Calculations on trigonal RuCoCu₂Al₆ (#156) with WC yield a density of states within about 0.2 eV of the Fermi level of 0.345 states/eV per atom.
Calculations on a (111)-oriented surface of cubic SrTl₃ (#221) (11.3 Å film) with PBEsol (remark: doubtful: the cells may differ in a second way, such as a distortion that only some of them made, so their differences needn't come from the stated change) yield a density of states within about 0.2 eV of the Fermi level of 0.787 states/eV per atom.